Task: estimate the DFT (r2SCAN) result for Ga4Cu2Hf3 (C2/m).
Answer: ΔHf -0.47 eV atom⁻¹

Q: What does DFT (r2SCAN) give for Al3Cu2Hf2 (Cmcm)?
A: The ε″ (interband, 3 eV) is 17 and the ε″ (interband, 5 eV) is 9.0.

Q: What does DFT (r2SCAN) give for Ru2SrBa3O9 (C2/c)?
A: The Ba 5p orbital occupancy per atom is 5.9, the band center ε_5p − E_VBM of occupied Ba states is -11.56 eV, the Ru 4d orbital occupancy per atom is 5.6, the band center ε_4d − E_VBM of occupied Ru states is -4.12 eV, the O 2p orbital occupancy per atom is 5.1 and the band center ε_2p − E_VBM of occupied O states is -2.60 eV.

Task: estimate the r2SCAN+U result for Ni2InTaO6 (R3).
Answer: Ta 5d orbital occupancy per atom 2.3, band center ε_5d − E_VBM of occupied Ta states -4.26 eV, O 2p orbital occupancy per atom 5.0 and band center ε_2p − E_VBM of occupied O states -2.87 eV

Task: estimate the r2SCAN+U+rVV10 result for CsLiFeCl4 (P-1).
Answer: theoretical minimum direct band gap 3.41 eV

Q: What does hybrid DFT (HSE06) give for HgBF4Cl (C2/m)?
A: The theoretical minimum direct band gap is 4.12 eV, the theoretical band gap in the presence of spin-orbit coupling is 3.96 eV and the theoretical lowest direct energy gap with spin–orbit effects is 4.11 eV.

Q: What does r2SCAN+rVV10 give for C12H10BiBr3N2 (P-1)?
A: The elastic stiffness constant C24 is -1.8 GPa, the elastic stiffness constant C25 is -1.4 GPa, the elastic stiffness constant C26 is 24.6 GPa, the elastic stiffness constant C34 is 1.4 GPa, the elastic stiffness constant C35 is -0.5 GPa and the elastic stiffness constant C36 is -3.5 GPa.

Q: What does r2SCAN+rVV10 give for Er2H2I3Cl (P3m1)?
A: The average electron effective mass is 1.10 mₑ.

Task: estimate the DFT (r2SCAN) result for FeMnTiSb (F-43m).
Answer: Sb 5s orbital occupancy per atom 1.5, EF-referenced center of mass of the occupied Sb 5s partial DOS -11.43 eV, Sb 5p orbital occupancy per atom 3.9 and EF-referenced center of mass of the occupied Sb 5p partial DOS -5.07 eV

Q: What does DFT (r2SCAN) give for Ir3Pu5 (I4/mcm)?
A: The total DOS at the Fermi energy calculated with SOC is 1.40 per eV per atom.

Task: estimate the r2SCAN+U result for CrCaKF6 (P-31c).
Answer: mean atoms-in-molecules (AIM) charge on K 0.92 e, mean atoms-in-molecules (AIM) charge on Ca 1.69 e, mean atoms-in-molecules (AIM) charge on Cr 2.05 e and mean atoms-in-molecules (AIM) charge on F -0.78 e

Q: What does r2SCAN+rVV10 give for C32H28CaO14PbS4 (C2/m)?
A: The avg. Bader vol. (Ca) is 11.8 Å3, the avg. Bader vol. (Pb) is 21.4 Å3, the avg. Bader vol. (H) is 6.3 Å3, the avg. Bader vol. (C) is 10.0 Å3, the avg. Bader vol. (O) is 17.6 Å3 and the avg. Bader vol. (S) is 10.5 Å3.

Task: estimate the DFT (r2SCAN) result for Zn3Y2Ge (Fmmm).
Answer: ε″ (interband, 0.5 eV) 54, ε″ (interband, 0.75 eV) 30, ε″ (interband, 1 eV) 17, ε″ (interband, 1.25 eV) 16, ε″ (interband, 1.5 eV) 24 and ε″ (interband, 2 eV) 13

Task: estimate the DFT (r2SCAN) result for LaTiNbO6 (P-31c).
Answer: principal component of the electric field gradient at the oxygen site -0.99 ×10²¹ V/m², O quadrupolar asymmetry parameter ηQ 0.88, size of the O NMR quadrupolar coupling CQ 0.611 MHz and highest nuclear quadrupole resonance frequency of oxygen 0.165 MHz

Task: estimate the r2SCAN+rVV10 result for C19H14FN3O3 (P-1).
Answer: mean atoms-in-molecules (AIM) charge on C 0.21 e, mean atoms-in-molecules (AIM) charge on H 0.10 e, mean atoms-in-molecules (AIM) charge on O -0.78 e, mean atoms-in-molecules (AIM) charge on N -0.80 e and mean atoms-in-molecules (AIM) charge on F -0.70 e

Q: What does r2SCAN+rVV10 give for Bi3InBa3 (Cmce)?
A: The electron effective mass along the c axis is 0.37 mₑ, the electron m* (∥ b) is 0.48 mₑ and the electron effective mass along [100] is 0.52 mₑ.

Task: estimate the r2SCAN+rVV10 result for BiSc2Yb (Cmcm).
Answer: bare plasma frequency ωpl 1.03 eV, root-mean-square Fermi velocity 1.40 ×10⁵ m/s, product of resistivity and mean free path 71.8 ×10⁻¹⁶ Ω m², lowest free-carrier plasma energy 0.58 eV, largest principal value of ωp 1.32 eV and resistivity–mean free path product along the best axis 48.2 ×10⁻¹⁶ Ω m²

Task: estimate the DFT (r2SCAN) result for La2PtO2 (I4/mmm).
Answer: ΔHf -2.76 eV atom⁻¹

Q: What does DFT (r2SCAN) give for MgLaON (Pca21)?
A: The E_above_hull is 87 meV per atom, the cohesive energy is 5.48 eV atom⁻¹ and the density is 5.10 g/cc.

Q: What does DFT (r2SCAN) give for ZnNiSc2 (P4/mmm)?
A: The size of the Ni NMR quadrupolar coupling CQ is 1.55 MHz, the highest nuclear quadrupole resonance frequency of nickel is 0.776 MHz, the principal component of the electric field gradient at the zinc site is 0.16 ×10²¹ V/m², the Zn quadrupolar asymmetry parameter ηQ is 0.00, the size of the Zn NMR quadrupolar coupling CQ is 0.463 MHz and the highest nuclear quadrupole resonance frequency of zinc is 0.139 MHz.

Task: estimate the r2SCAN+rVV10 result for ordered AuI0.5Br0.5 (P2/c).
Answer: volume per atom 30.3 Å³ per atom

Task: estimate the r2SCAN+rVV10 result for BiY6Sb3As2 (C2/m).
Answer: total DOS at the Fermi energy calculated with SOC 0.13 per eV per atom

Q: What does DFT (r2SCAN) give for Au2Pd5Mg (Pbam)?
A: The CIELAB lightness L* is 82, the CIE a* is 1, the CIE b* is 5 and the CIELAB chroma C* is 5.

Q: What does DFT (r2SCAN) give for ZnBa2B6O12 (P-1)?
A: The hole effective mass mh* at 11° from the b* axis is 1.8 mₑ and the hole eff. mass (4° from a) is 2.1 mₑ.